First-principles data

K2NiF4-type Rb2ZnF4 in I4/mmm / DFT-PBEsol / formation energy: -2.60 eV per atom
SrYAl4 in F-43m, biaxially strained by +1% in the (110) plane, cell otherwise fixed / DFT-r2SCAN / mean distance to the nearest neighbour: 3.008 Å / shortest distance from Al to its first shell of neighbours: 2.829 Å / longest distance from Al to its first shell of neighbours: 2.887 Å
Cd2In2O5 in R3m / DFT-PBEsol / elastic constant C44: 22.61 GPa / Poisson's ratio (Hill average): 0.405 / longitudinal speed of sound in a polycrystal: 4.973 km/s / transverse speed of sound in a polycrystal: 1.986 km/s / elastic Debye temperature: 274.0 K
TiVMoRu in F-43m / MACE-MPA-0 (machine-learned potential) / volume: 14.5 Å³ per atom